{"compound": "SrYAgS3", "space_group": "Pnma", "method": "r2SCAN shifted to the HSE06 gap", "calculated offset of the absorption onset above the band gap [eV]": 0.20, "energy at which direct absorption first reaches 10 per micrometre [eV]": 3.65, "α_dir(589 nm) [per μm]": 0.00, "photovoltaic efficiency limit of a 0.5 μm film from direct optical transitions [%]": 8.1}
{"compound": "PdSCl2", "space_group": "P-1, triclinic", "method": "r2SCAN+rVV10 shifted to the HSE06 gap", "calculated offset of the absorption onset above the band gap [eV]": 0.07, "energy at which direct absorption first reaches 10 per micrometre [eV]": 2.84, "α_dir(589 nm) [per μm]": 0.00, "photovoltaic efficiency limit of a 0.5 μm film from direct optical transitions [%]": 9.8}
{"compound": "LiSrSmS3", "space_group": "C2/m, monoclinic", "method": "r2SCAN shifted to the HSE06 gap", "remark": "4f levels left out", "calculated offset of the absorption onset above the band gap [eV]": 0.63, "energy at which direct absorption first reaches 10 per micrometre [eV]": 3.65, "α_dir(589 nm) [per μm]": 0.00, "photovoltaic efficiency limit of a 0.5 μm film from direct optical transitions [%]": 3.9}
{"compound": "Hf2Ni2GaSb", "space_group": "I-42d", "method": "r2SCAN shifted to the HSE06 gap", "calculated offset of the absorption onset above the band gap [eV]": 0.38, "energy at which direct absorption first reaches 10 per micrometre [eV]": 1.44, "α_dir(589 nm) [per μm]": 45, "photovoltaic efficiency limit of a 0.5 μm film from direct optical transitions [%]": 13.5}
{"compound": "BaPTe3", "space_group": "P2_1/c, monoclinic", "method": "r2SCAN+rVV10 shifted to the HSE06 gap", "calculated offset of the absorption onset above the band gap [eV]": 0.17, "energy at which direct absorption first reaches 10 per micrometre [eV]": 2.18, "α_dir(589 nm) [per μm]": 7.4, "photovoltaic efficiency limit of a 0.5 μm film from direct optical transitions [%]": 21.6}
{"compound": "Tl2BiPuS4", "space_group": "P2/m, monoclinic", "method": "r2SCAN+rVV10 shifted to the HSE06 gap", "calculated offset of the absorption onset above the band gap [eV]": 0.34, "energy at which direct absorption first reaches 10 per micrometre [eV]": 2.87, "α_dir(589 nm) [per μm]": 1.1, "photovoltaic efficiency limit of a 0.5 μm film from direct optical transitions [%]": 19.7}
{"compound": "Ga2VMoO6", "space_group": "C2/c, monoclinic", "method": "r2SCAN+U shifted to the HSE06 gap", "calculated offset of the absorption onset above the band gap [eV]": 0.08, "energy at which direct absorption first reaches 10 per micrometre [eV]": 2.75, "α_dir(589 nm) [per μm]": 0.00, "photovoltaic efficiency limit of a 0.5 μm film from direct optical transitions [%]": 12.3}
{"compound": "ErYCu2O2S2", "space_group": "P4mm", "method": "r2SCAN shifted to the HSE06 gap", "remark": "4f levels left out", "calculated offset of the absorption onset above the band gap [eV]": 0.05, "energy at which direct absorption first reaches 10 per micrometre [eV]": 3.86, "α_dir(589 nm) [per μm]": 0.00, "photovoltaic efficiency limit of a 0.5 μm film from direct optical transitions [%]": 7.9}
{"compound": "Sr6La4Zn3Ru2O20", "space_group": "P1, triclinic", "method": "r2SCAN shifted to the HSE06 gap", "calculated offset of the absorption onset above the band gap [eV]": 0.55, "energy at which direct absorption first reaches 10 per micrometre [eV]": 2.96, "α_dir(589 nm) [per μm]": 0.037, "photovoltaic efficiency limit of a 0.5 μm film from direct optical transitions [%]": 10.7}
{"compound": "Sr2PoO4", "space_group": "Pbam, orthorhombic", "method": "r2SCAN shifted to the HSE06 gap", "calculated offset of the absorption onset above the band gap [eV]": 0.69, "energy at which direct absorption first reaches 10 per micrometre [eV]": 4.41, "α_dir(589 nm) [per μm]": 0.00, "photovoltaic efficiency limit of a 0.5 μm film from direct optical transitions [%]": 4.1}
{"compound": "ordered PbSe0.2S0.8", "space_group": "C2/m, monoclinic", "method": "r2SCAN+rVV10 shifted to the HSE06 gap", "calculated offset of the absorption onset above the band gap [eV]": 0.15, "energy at which direct absorption first reaches 10 per micrometre [eV]": 1.93, "α_dir(589 nm) [per μm]": 14, "photovoltaic efficiency limit of a 0.5 μm film from direct optical transitions [%]": 22.8}
{"compound": "BiCuO3", "space_group": "P2_1/c, monoclinic", "method": "r2SCAN shifted to the HSE06 gap", "calculated offset of the absorption onset above the band gap [eV]": 0.39, "energy at which direct absorption first reaches 10 per micrometre [eV]": 2.45, "α_dir(589 nm) [per μm]": 0.00, "photovoltaic efficiency limit of a 0.5 μm film from direct optical transitions [%]": 15.2}